HSE06+BSE predicts that wurtzite BeSe in P63mc has a real part of the complex refractive index at 589 nm with excitonic effects of 2.585.